Calculated properties

With DD-RSH-CAM, we obtain for the point defect Co_i in β-silicon carbide (remark: a lower state may be missing; less sure for a partly filled d or f shell; a charge may not be stable; this method missed its lab check) a (2+/+) charge transition level above the VBM of 0.24 eV and a (2+/+) charge transition level below the CBM of 2.21 eV.